DFT results

HSE06, on the structure from HSEsol run on K2V4O10(TeO3) in P1 finished: HSE06 electronic dielectric constant = 3.10
r²SCAN+D4 run on thulium oxyiodide in P4/nmm, temperature: 300 finished: κ_lat along the highest-conductivity axis (T = 300 K, r2SCAN+rVV10) = 7.9 W/mK, directionally averaged lattice thermal conductivity κ_l at room temperature for a monoisotopic composition (Peierls–Boltzmann equation, r2SCAN) = 5.43 W/mK, four-phonon scattering fraction for heat-carrying modes at room temperature from the Boltzmann transport equation with r2SCAN = 11.0 %, Λ_50 at room temperature (phonon BTE, r2SCAN) = 11.4 nm, r2SCAN phonon thermal conductivity in the a direction at room temperature from Boltzmann transport theory = 7.86 W/mK, lattice thermal cond. κ_latt ∥ b (T = 300 K, r2SCAN, Boltzmann eq.) = 7.86 W/mK
r²SCAN+rVV10 run on NaC4 in C2/m finished: calculated band gap E_g = 0.0 eV
r²SCAN run on RbAg3Sc2Te5 in Cmcm finished: total magnetic moment per atom = 0.0 μ_B/atom
G₀W₀@r²SCAN run on Ta2NbB2 in Cmmm finished: G0W0 electron lifetime at 2 eV = 18.3 fs, G0W0 electron inelastic mean free path at 2 eV = 10.2 nm, G0W0 electron inelastic mean free path at 5 eV = 1.0 nm, inelastic lifetime τ of 2 eV holes in the G0W0 approximation = 10.2 fs, hole λ_inel (2 eV, G₀W₀) = 2.9 nm
strained cells' levels (r²SCAN, without spin-orbit coupling) run on Sb2TeS2 in Pnma, temperature: 900, bands: hse06, carriers: holes, doping: 19 finished: valence-band deformation potential = 1.9 eV
r²SCAN run on MgSnSb2 in I-42d finished: shear modulus G = 19 GPa, elastic modulus = 48 GPa
r²SCAN run on TiAg2 in P6/mmm finished: root-mean-square band velocity at E_F = 4.45 10⁵ m/s, plasma frequency along the a axis = 4.21 eV, ω_p,b = 4.21 eV, plasma frequency along the c axis = 5.72 eV
HSE06, on the structure from r²SCAN run on Mn3ScO6 in Ia-3 finished: clamped-ion dielectric permittivity ε(∞) = 5.00
rev-vdW-DF2 run on Bi2O2(C2O4) in I-42m finished: volume per atom = 14 Å³/atom
r²SCAN run on Au2GaSb in P-6m2 finished: bulk modulus K = 91 GPa
r²SCAN run on cubic boron arsenide finished: calculated smallest direct band-gap energy E_g,dir = 3.41 eV; vs expt.: smallest direct gap 4.12 eV (298 K, ellipsometry)